[hybrid DFT (HSE06)] (112̄0)-oriented KTlI₂ surface in #166, 4.9 Å slab: computed smallest direct gap = 4.260 eV
[DFT-PBEsol] (112̄0)-oriented ordered Mg₀.₂₅Hg₀.₂₅Zn₀.₅S surface in #160, 5.9 Å slab: computed smallest direct gap = 2.157 eV
[HSE06+D3] ZrSn₂SSe₅ in #8, 2D sheet, N = 2 layers: computed smallest direct gap = 1.474 eV
[hybrid DFT (HSE06)] Pb3Sn3S2Se4 in P-3m1: computed smallest direct gap = 0.182 eV